Simulation summary

Task: estimate the TM result for Pd6AuSn12 in R-3 (remark: doubtful).
Answer: average DOS within approximately ±0.4 eV of the Fermi level 0.485 states/eV per atom

Task: estimate the HSE06+D3(BJ) result for a neutral I vacancy in RuI3 in P-31m (24-atom cell).
Answer: average DOS within approximately ±0.4 eV of the Fermi level 0.167 states/eV per atom, spin polarisation near the Fermi level -81.80 %, net spin magnetic moment per cell 5 μ_B and largest local spin magnetic moment μ_spin 0.801 μ_B

Task: estimate the HSE06 result for a neutral Se vacancy in Ti3PtSe6 in R-3 (30-atom cell).
Answer: average DOS within approximately ±0.4 eV of the Fermi level 0.387 states/eV per atom

Task: estimate the PBEsol+D3(BJ) result for Sr4Sb3 in I-43d.
Answer: average DOS within approximately ±0.4 eV of the Fermi level 0.773 states/eV per atom

Task: estimate the AM05 result for Ge incorporated on the Sn sublattice in SrMg2SnSi in I4mm (1 of 5 replaced).
Answer: average DOS within approximately ±0.4 eV of the Fermi level 0.362 states/eV per atom

Task: estimate the PBEsol result for Ru4RhAl5 in P4/mmm.
Answer: average DOS within approximately ±0.4 eV of the Fermi level 0.633 states/eV per atom

Task: estimate the SG4 result for Au incorporated on the Pt sublattice (next to 3 Pt and 9 Rh) in Rh7Pt5 in C2/m (doped with 6.67% gold).
Answer: average DOS within approximately ±0.4 eV of the Fermi level 1.533 states/eV per atom

Task: estimate the MS0 result for Mg2Ga in P63/mmc.
Answer: average DOS within approximately ±0.4 eV of the Fermi level 0.398 states/eV per atom

Task: estimate the r2SCAN result for neutral antisite Cu on the In sublattice (10-fold site) in CaCu4In8 in C2/m (calculated in a cell of 26 atoms).
Answer: average DOS within approximately ±0.4 eV of the Fermi level 0.308 states/eV per atom

Q: What does r2SCAN give for Cu substituting for Ni in Ni3In in P63/mmc (1 in 18)?
A: The average DOS within approximately ±0.4 eV of the Fermi level is 0.822 states/eV per atom, the spin polarisation near the Fermi level is -35.74 % and the largest local spin magnetic moment μ_spin is 0.370 μ_B.

Q: What does r2SCAN give for BaIr2Sn2 in Cmme?
A: The average DOS within approximately ±0.4 eV of the Fermi level is 0.559 states/eV per atom.

Task: estimate the r2SCAN result for Zn2GePbAs4 in Fmm2.
Answer: average DOS within approximately ±0.4 eV of the Fermi level 0.096 states/eV per atom

Task: estimate the r2SCAN-L result for Pd8Si2P in P-1.
Answer: average DOS within approximately ±0.4 eV of the Fermi level 0.333 states/eV per atom

Q: What does PBEsol give for a neutral native Pt interstitial in Sr3Pt4Al4 in I-42m (calculated in a cell of 33 atoms)?
A: The average DOS within approximately ±0.4 eV of the Fermi level is 0.457 states/eV per atom.

Q: What does PBEsol give for Au incorporated on the Ag sublattice in Ti4AgC3 in P63/mmc (doped with 16.7% gold)?
A: The average DOS within approximately ±0.4 eV of the Fermi level is 0.457 states/eV per atom.

Q: What does PBEsol give for MoRh6Sn in P4/mmm?
A: The average DOS within approximately ±0.4 eV of the Fermi level is 0.728 states/eV per atom.

Task: estimate the vdW-DF-cx result for vanadium incorporated on the Co sublattice in Co2B in I4/mcm (doped with 6.25% vanadium).
Answer: average DOS within approximately ±0.4 eV of the Fermi level 1.079 states/eV per atom, spin polarisation near the Fermi level -38.34 %, net spin magnetic moment per cell 12.05 μ_B and largest local spin magnetic moment μ_spin 1.136 μ_B

Q: What does WC give for Pt incorporated on the Pd sublattice in SrPdAg4 in P-6m2 (1 of 6 replaced)?
A: The average DOS within approximately ±0.4 eV of the Fermi level is 0.288 states/eV per atom.

Task: estimate the r2SCAN result for Ge5As in C2/m.
Answer: average DOS within approximately ±0.4 eV of the Fermi level 0.437 states/eV per atom

Q: What does PBEsol give for InAl2N2As in Cm?
A: The average DOS within approximately ±0.4 eV of the Fermi level is 0.065 states/eV per atom.

Q: What does LDA give for Ag8CuIn5 in P3m1?
A: The average DOS within approximately ±0.4 eV of the Fermi level is 0.321 states/eV per atom.

Task: estimate the PBEsol result for Au3Sb in Pmmn.
Answer: average DOS within approximately ±0.4 eV of the Fermi level 0.349 states/eV per atom

Task: estimate the r2SCAN+SOC result for a neutral C vacancy (next to 3 Ta and 3 Ti) in Ta3Ti2C5 in R-3m (calculated in a cell of 40 atoms).
Answer: average DOS within approximately ±0.4 eV of the Fermi level 0.278 states/eV per atom

Q: What does PBEsol give for a neutral Cu interstitial in La2Ir4CuGa3 in P-4m2 (30-atom cell) (remark: doubtful: the average over energy may be far from the value at the Fermi level itself, and can even change the other way)?
A: The average DOS within approximately ±0.4 eV of the Fermi level is 0.453 states/eV per atom.

Task: estimate the PBEsol result for Na incorporated on the Cu sublattice in Cu2GeS3 in Imm2 (doped with 10% sodium).
Answer: average DOS within approximately ±0.4 eV of the Fermi level 0.149 states/eV per atom

Task: estimate the revTPSS result for Ir2CuNi in Pmm2.
Answer: average DOS within approximately ±0.4 eV of the Fermi level 1.152 states/eV per atom

Task: estimate the PBEsol result for a neutral Sb vacancy in Sc2SbTe in R-3m (28-atom cell).
Answer: average DOS within approximately ±0.4 eV of the Fermi level 0.584 states/eV per atom

Task: estimate the PBEsol result for Fe substituting for Co (site 2 of 2) in Hf3Zr3Co4Si6 in Amm2 (1 in 12).
Answer: average DOS within approximately ±0.4 eV of the Fermi level 0.753 states/eV per atom

Q: What does HSE06+D3(BJ) give for Bi incorporated on the Te sublattice in Pt3TeSSe4 in P3m1 (1 of 4 replaced)?
A: The average DOS within approximately ±0.4 eV of the Fermi level is 0.134 states/eV per atom.

Q: What does r2SCAN give for W incorporated on the Nb sublattice in NbRu3Si2 in P4/mmm (1 of 4 replaced)?
A: The average DOS within approximately ±0.4 eV of the Fermi level is 0.491 states/eV per atom.

Q: What does rev-vdW-DF2 give for Hf5Se7Te3 in P3m1?
A: The average DOS within approximately ±0.4 eV of the Fermi level is 0.203 states/eV per atom.

Task: estimate the vdW-DF-cx result for BaRu2O6 in Pbam.
Answer: average DOS within approximately ±0.4 eV of the Fermi level 0.673 states/eV per atom